When an isolated Au adatom on Pt(111) under 1.5% biaxial tensile strain is calculated with GGA-PBEsol, the distance to the nearest Pt atom (at the easiest hop's saddle) is 2.59 Å, the height above the clean surface's outermost atom (at the easiest hop's saddle) is 2.04 Å, the Bader charge (at the easiest hop's saddle) is 0.00 e and the magnitude of its Hirshfeld spin moment (at the easiest hop's saddle) is 0.00 μB.